When interstitial O near the a-HfO2/a-In3GaZn2O8 interface (1.8 Å into the amorphous In3GaZn2O8 from interface 1, bonded to 1 Hf + 1 In + 1 O at charge +2, bonded to 2 Hf + 1 Zn at charge -2) is calculated with TASK (remark: one site in one model; one charge is only metastable; the glass itself may hold the carrier; its depth differs with its charge; the same calculation in HSE06 missed its lab check), the transition level above valence band of amorphous In3GaZn2O8 (+1/0) is -0.55 eV.
We ran RPBE on r2SCAN geometries on the recoil ejection of SiH2 from the surface of (100) face of Si0.5Ge0.5, 2×1 reconstructed and covered with one hydrogen per dimer atom, after gaining 1.6 HCl units per square nanometer (kick along the outward normal to the group SiH2 as a whole, which has 1 Si-Si and 1 Si-Ge bonds to the surface and whose Si lies 1.87 Å below the highest atom, 1.22 nm² cell at 0 K) (remark: not checked against measurements) and found that its frozen-atom removal energy (to take neutral SiH2 far away with every atom frozen) is 4.13 eV.